Computed values

Calculations on a neutral Se interstitial in Zn2SeTe [P3m1] (under +3% of biaxial strain in the (0001) plane, 36-atom cell) with PBEsol yield a maximum host-atom displacement of 1.016 Å. With r2SCAN, we obtain for a neutral oxygen-site vacancy in cristobalite-type BAsO4 [I-4, No. 82] (30 atoms/cell) a maximum host-atom displacement of 0.436 Å.